crystal  space group  functional  frequency of the lowest Γ-point optical mode (negative values denote imaginary frequencies) [cm⁻¹]
Hf2CN4  P-3m1  SevenNet-0 (machine-learned potential)  91.83
tetragonal RhPt2Ni2Al5  No. 123  PBEsol  54.10
orthorhombic NiCu5Al6  No. 65  PBEsol  -38.37
monoclinic Sc2Ag2SnS6  No. 12  PBEsol  44.67
Ag2RhBr6  P-31m  rVV10  25.96
cubic ZrRuFeSn  No. 216  PBEsol  195.2
BaCuTeO6  P312  PBEsol  88.97
monoclinic Ti2TaAl9  No. 12  EAM (force field)  23.21